First-principles data

Calculations on a Zn atom (bonded to 4 O; 3.57 Å from the defect) at an O vacancy holding one H (charge +1; as H on metal; the missing O was bonded to 1 Ga and 2 Zn; nearest metals Zn at 1.8 Å, Zn at 2.6 Å, Ga at 3.5 Å, Zn at 3.6 Å and Zn at 3.6 Å) in non-crystalline InGaZnO4 with LAK on r2SCAN geometries (remark: such values missed their lab check; a learned potential made the glass; includes a lasting rearrangement of the glass; the sign means little, as η is near 1) yield a quadrupole coupling C_Q of ⁶⁷Zn of -42.7 MHz.

Calculations on the aqueous conversion of [Ti(C5H7NO4)(OH)2(H2O)] (distorted octahedral, singlet, ligand bound by 1 amine N and 2 carboxyl O) to [TiO(C5H8NO4)(OH)(H2O)2] (trigonal bipyramidal, singlet, ligand bound by 1 carboxyl O, protonated at amine N) (balanced by liquid water; ligand, in any protonation state: L-glutamate) with ωB97M-V/SMD//B3LYP-D4 with no outer waters (remark: not checked against measurements) yield a standard Gibbs energy change at 25 °C of 24.6 kJ/mol.

With HSE06 on r2SCAN geometries, we obtain for a Zn atom (bonded to 4 O; to 5 O without the defect; 2.71 Å from the defect) at an O vacancy holding one H (charge +1; as H on metal; the missing O was bonded to 4 Zn; nearest metals Zn at 1.7 Å, Zn at 2.1 Å, Zn at 2.7 Å, Zn at 2.7 Å and Ga at 3.2 Å) in amorphous oxide of Ga and Zn in the atomic ratio 1:5 (remark: such values missed their lab check; a learned potential made the glass) a quadrupole coupling C_Q of ⁶⁷Zn of 20.8 MHz.

Calculations on the (100) surface of polar orthorhombic (Pca21) HfO2 (polar axis c, with water at a chemical potential of -1.5 eV from a free molecule's energy at 0 K, lowest termination found) with r2SCAN+rVV10 (remark: not checked against measurements) yield a water coverage of 4.0 H2O per nm².

Calculations on the reaction SiHCl3* → SiCl3* + H* on Si-terminated tetragonal MoSi2(112) precovered with 12.1 O per nm² (1.24 nm² cell) with r2SCAN+rVV10//rev-vdW-DF2 (remark: the same calculation in rev-vdW-DF2 missed its lab check on clean surfaces' barriers; the surface itself rearranges; the layer has a lower arrangement that the search missed; may include a further rebuilding of the surface; only an estimate, as no saddle converged) yield an activation barrier from the adsorbed reactant of 0.92 eV.

With transition-state theory on r2SCAN+rVV10, we obtain for the etch step (*Ge)(*GeH)(*Si)SiH + H2O(g) + H2O(g) → (*Ge)(*GeH)(*Si)Si(OH) + H2(g) + H2O(g) (H2O replacing H, with a second H2O as the proton's relay) on Si0.5Ge0.5(100)-(2×1) surface, each dimer atom capped by one H (initial Si site coordination: 1 H at 1.49 Å + 1 Si at 2.36 Å + 2 Ge at 2.40/2.45 Å, A_cell = 1.22 nm²) (remark: this method missed its lab check on barriers; one random arrangement of the alloy) a log10 of the rate constant of crossing the barrier in s⁻¹ (from the adsorbed state, 25 °C) of -6.2, a log10 of the rate constant of crossing the barrier in s⁻¹ (from the adsorbed state, 250 °C) of 0.7 and a log10 of the rate constant of crossing the barrier in s⁻¹ (from the adsorbed state, 600 °C) of 4.3.

Calculations on the reaction Cu* + TMEDA(g) → Cu(TMEDA)* (TMEDA = tetramethylethylenediamine) at a top Cu atom (originally bonded to 3 I) on (110) facet of CuI (1.52 nm² supercell) with ωB97M-V//r2SCAN+rVV10 (remark: not checked against measurements; includes a rearrangement of the surface) yield a reaction energy of the ligand's uptake of -1.16 eV.

Calculations on an O atom (bonded to 1 Ga and 3 Zn; to 1 Ga and 2 Zn without the defect; 2.58 Å from the defect) at an O vacancy (charge +2; the missing O was bonded to 1 In, 1 Ga and 2 Zn; nearest metals Zn at 1.8 Å, In at 2.3 Å, Zn at 2.5 Å, Zn at 3.0 Å and Ga at 3.1 Å) in amorphous mixed oxide of indium, gallium and zinc in the atomic proportions 1:1:2 with HSE06 on r2SCAN geometries (remark: such values missed their lab check; a learned potential made the glass; includes a lasting rearrangement of the glass; the sign means little, as η is near 1) yield a quadrupole coupling C_Q of ¹⁷O of -1.21 MHz.

Calculations on hydroxylated wurtzite ZnO(0001) with 5.6 nm⁻² bridging OH, dosed to an adsorbed HF coverage of 5.5 nm⁻² (1.08 nm² supercell) with HSE06//r2SCAN+rVV10 (remark: a rebuilt layer, which a real surface needn't reach; the polar slab has an unscreened field) yield a shift of the vacuum level from the unmodified surface (against the potential deep in the slab) of 3.35 eV.

Calculations on the aqueous equilibrium [Ni(H2O)6]²⁺ + C7H6N2 ⇌ [Ni(C7H6N2)(H2O)5]²⁺ + H2O (ligand, in any protonation state: benzimidazole) with ωB97M-V/SMD//B3LYP-D4 with 12 explicit outer waters (remark: this method missed its lab check; the method's mean absolute error on like measurements is 1.8 log units) yield a log10 of the binding constant at 25 °C of 4.6 and a standard Gibbs energy of reaction at 25 °C of -26.0 kJ/mol.

With r2SCAN-D4//ωB97X-D3(BJ), we obtain for the gas-phase ion-pair formation e⁻ + BH3(thf) → BH2(thf)⁺ + H⁻ + e⁻ (thf: tetrahydrofuran) (remark: not checked against measurements) a thermochemical threshold energy at 0 K of 8.27 eV.

With PBE0-D3(BJ), we obtain for gaseous YCp3 a shortest Y-C distance (centre to ligand) of 2.656 Å, a longest Y-C distance (centre to ligand) of 2.710 Å, an intrinsic atomic orbital charge on the central Y of 1.26 e and a Bader charge on the central Y of 1.95 e.

With ωB97M-V/SMD//B3LYP-D4, we obtain for the first intermediate in the aqueous cleavage of the Si-N bond of Si(NHSiH3)2F-NHSiH3 (a cluster model of silicon nitride) by acid hydrolysis with H3O⁺ (3 further explicit waters, etchant at 1 mol/L, associative path; at this point: adduct) a Si-N Wiberg bond order (bond to the leaving group) of 0.81, an intrinsic atomic orbital charge on the central Si of 1.79 e, an intrinsic atomic orbital charge on the leaving N of -1.17 e and a Si-O Wiberg bond order (new bond) of 0.42.

With ωB97M-V/SMD//B3LYP-D4, we obtain for SiO2 etching in water (cluster Si(OH)3-OSi(OH)3, Si-O bond broken by 2 HF) (associative route in 1 M pre-associated etchant with 3 extra explicit solvent waters) (remark: this method missed its lab check) a Gibbs energy of the reactant complex relative to the separated reactants (25 °C) of 22.1 kJ/mol, a Gibbs energy of the first transition state relative to the separated reactants (Si-F forms, 25 °C) of 50.6 kJ/mol, a Gibbs energy of the intermediate relative to the separated reactants (adduct, 25 °C) of 33.9 kJ/mol, a Gibbs energy of the second transition state relative to the separated reactants (Si-O breaks and 2 H transfers, 25 °C) of 41.7 kJ/mol and a Gibbs energy of the product complex relative to the separated reactants (25 °C) of 13.4 kJ/mol.

Calculations on an O atom (bonded to 2 In and 1 Ga at 1.83 to 2.30 Å) in amorphous mixed oxide of indium, gallium and zinc in the atomic proportions 10:1:1 (quenched, defect-free, sample ID 3) with r2SCAN with semicore states (remark: such values missed their lab check; a learned potential made the glass) yield a quadrupole coupling C_Q of ¹⁷O of 4.52 MHz.

With ωB97M-V/SMD//B3LYP-D4, we obtain for the aqueous cleavage of the B-O bond of B(OH)2-OSi(OH)3 (a cluster model of borosilicate glass) by HF with HCl (associative route in 1 M pre-associated etchant with 3 extra explicit solvent waters) (remark: this method missed its lab check) an electronic energy of the product complex relative to the separated reactants of -60.5 kJ/mol.